Calculated properties

TiRh6Al5 in Cmmm by DFT-PBEsol -> formation energy from the elements -1.0 eV per atom
Pt5NiSb in #123 by SOGGA11 -> formation energy from the elements -0.2 eV per atom
Zr3TiIn2C2 in P3m1 by DFT-PBEsol -> formation energy from the elements -0.8 eV per atom
Cu2B2S3Se in C2, C2 order with 42% unlike pairs by DFT-PBEsol -> formation energy from the elements -0.3 eV per atom